Computed values

Calculations on WOI3 (C2/m, No. 12) with rev-vdW-DF2 yield a volume per atom of 30 Å³/atom. Calculations on wadsleyite (magnesium orthosilicate) ((001) plane strained biaxially by +3.6%) with r2SCAN yield an electron band mass of 0.39 mₑ. With SCAN, we obtain for FePd (iron palladium) (Pm-3m, No. 221) (remark: not the ground state; doubtful: it includes the strain energy of another functional's geometry) a formation energy per atom of -0.1 eV atom⁻¹. With AM05, we obtain for CoAg2Cu3Sn6 intermetallic (P3m1, No. 156) a volume per atom of 19 Å³/atom. Calculations on Ga3PAsSb (P3m1) (P3m1 order with 25% unlike pairs) with PET-MAD-S 1.6 (machine-learned potential) yield a transverse elastic wave velocity in the polycrystal of 2.743 km/s and a Debye temperature ΘD from the average sound velocity of 314.6 K. Calculations on Au2PbSiS4 (I222, No. 23) with PET-MAD-S 1.6 (machine-learned potential) (remark: without LO-TO splitting) yield a highest phonon wavenumber at q = 0 (without LO–TO splitting) of 482 cm-1. With r2SCAN, we obtain for rhodochrosite (manganese carbonate) (R-3c, No. 167) (under uniaxial strain of -1% in the [0001] direction) a lattice constant a of 4.787 angstrom, a c-axis lattice parameter of 15.36 angstrom, a crystallographic density Dx of 3.758 g/cc, a mean NN distance of 1.470 angstrom, a distance from oxygen to the closest atom in its first coordination shell of 1.291 angstrom and a longest O–neighbour distance in the first coordination sphere of 1.291 angstrom. Measurements on unstrained MnCO3 (calcite type (rhodochrosite), R-3c) find a = 4.777, c = 15.664 Å (299 K, X-ray diffraction). Measurements on unstrained MnCO3 (rhodochrosite, R-3c) find a density of 3.6 g/cm³ (mean specific gravity of gem material). Calculations on Ca6CTeCl6 (P4/mmm, No. 123) with PBEsol yield a formation energy per atom of -1.7 eV atom⁻¹. Calculations on Zr3TaNb8 intermetallic (R3m, No. 160) ((10-10) plane strained biaxially by +1%) with HSE06 yield a DOS within ~0.4 eV of EF of 1.271 states/eV per atom, an energy relative to the unstrained structure of 0.994 meV atom⁻¹ and a mean in-plane stress (negative in compression) of 0.919 GPa. Calculations on the silver vanadium telluride Ag3VTe4 (P-43m, No. 215) with r2SCAN yield a hole conductivity effective mass (directional harmonic mean) of 0.467 mₑ. Calculations on Cs6BiSbS6 (R3m) with PBEsol (remark: doubtful) yield a hole conductivity effective mass (directional harmonic mean) of 2.630 mₑ. Calculations on the tungsten molybdenum nitride W5MoN6 (P3m1, No. 156) with MACE-MPA-0 (machine-learned potential) yield a frequency of the lowest Γ-point optical mode (negative values denote imaginary frequencies) of 30.43 cm-1. Calculations on CaCu2SiTe4 (I-42m, No. 121) with SCAN+rVV10 yield a formation energy per atom of -0.4 eV atom⁻¹. With r2SCAN, we obtain for PdPtSi2 (P4mm) (-0.5% uniaxial strain along [100]) a DOS within ~0.2 eV of EF of 0.180 states/eV per atom, a Fermi-surface average of vF of 7.626 10⁵ m/s, an energy relative to the unstrained structure of 0.130 meV atom⁻¹ and a uniaxial normal stress (compression negative) of -0.569 GPa. With EV93, we obtain for Al6Se5S (P3m1, No. 156) ((0001) plane strained biaxially by -1.5%) a hole conductivity effective mass (directional harmonic mean) of 0.732 mₑ. Calculations on Ni3Al5 intermetallic (C2/m, No. 12) (+3% (001) biaxial strain, out-of-plane dimension fixed) with PBEsol yield a DOS within ~0.2 eV of EF of 0.336 states/eV per atom, an energy relative to the unstrained structure of 16.13 meV atom⁻¹ and a mean in-plane stress (negative in compression) of 6.221 GPa. With rVV10, we obtain for C16H10ZnN4O2 (P-1, No. 2) (under uniaxial strain of +2.4% in the [100] direction) (remark: doubtful: the cell isn't fully relaxed) a hole conductivity effective mass (directional harmonic mean) of 2.941 mₑ, an energy relative to the unstrained structure of 0.072 meV atom⁻¹ and a uniaxial normal stress (compression negative) of 0.086 GPa. With PBEsol, we obtain for the rhodium rhenium arsenide Rh3ReAs4 (Pm, No. 6) ((001) plane strained biaxially by +2%) a volume per atom of 16 Å³/atom. Calculations on the hafnium nickel antimonide Hf4NiSb (P4/mcc, No. 124) with SevenNet-0 (machine-learned potential) yield a volume per atom of 20 Å³/atom. Calculations on the cobalt gallium germanide Co2Ga2Ge (P-3m1, No. 164) (+2% (0001) biaxial strain, out-of-plane dimension fixed) with N12 yield a DOS within ~0.2 eV of EF of 0.697 states/eV per atom, an energy relative to the unstrained structure of 11.45 meV atom⁻¹ and a mean in-plane stress (negative in compression) of 6.853 GPa. With AM05, we obtain for Ba2CN2H2 (P-3m1, No. 164) a bulk modulus K of 41 GPa. With HSE06, we obtain for scheelite-type strontium molybdate an electron band mass of 2.35 mₑ. With SevenNet-0 (machine-learned potential), we obtain for Ga4B2As5Sb (P3m1, No. 156) a volume per atom of 21 Å³/atom. Calculations on CdBaAsF (P4/nmm, No. 129) (under uniaxial strain of -0.75% in the [001] direction) with HSE06 yield a calculated lowest direct band-gap energy E_dir of 1.650 eV and a hole conductivity effective mass (directional harmonic mean) of 0.414 mₑ. Calculations on Hf2FeCo3 intermetallic (P6_3/mmc, No. 194) with PBEsol yield a formation energy per atom of -0.4 eV atom⁻¹. With HSE06, we obtain for the cesium rubidium iron fluoride Cs2RbFeF6 (I4/m, No. 87) a calculated VBM–CBM gap of 5.1 eV. Calculations on the mercury technetium fluoride HgTcF6 (C2/m, No. 12) with MGGAC yield a calculated VBM–CBM gap of 0.0 eV. Calculations on the titanium niobium tantalum silicide TiNb2TaSi4 (Pmm2, No. 25) with r2SCAN (remark: doubtful: it relaxed to a cell whose proportions differ from the given one's by over 8%) yield a formation energy per atom of -0.4 eV atom⁻¹. Calculations on the titanium cobalt nickel silicide Ti2CoNi2Si4 (P-3m1, No. 164) with WC (remark: doubtful: it includes the strain energy of another functional's geometry) yield a formation energy per atom of -0.6 eV atom⁻¹. Calculations on AuCu3-type Al3Pu (+4.5% (001) biaxial strain, out-of-plane dimension fixed) with MACE-MPA-0 (machine-learned potential) yield an energy relative to the unstrained structure of 40.08 meV atom⁻¹ and a mean in-plane stress (negative in compression) of 6.569 GPa. With PBEsol, we obtain for hexagonal niobium diboride (+4.5% shear deformation between [11-20] and [0001]) a reflectance at 589 nm of 66.85 %, a refractive index n (λ = 589 nm) of 2.038, a k at 589 nm of 3.920, a refractive index n (λ = 193 nm) of 2.453 and a k at 193 nm of 2.074. With BLYP, we obtain for FePt2Zn intermetallic (P4/mmm, No. 123) ((001) plane strained biaxially by +1.2%) a DOS within ~0.2 eV of EF of 0.450 states/eV per atom, a Fermi-surface average of vF of 5.612 10⁵ m/s, a spin polarisation in the vicinity of the Fermi level of -44.39 % and a largest on-site spin moment of 3.025 μB.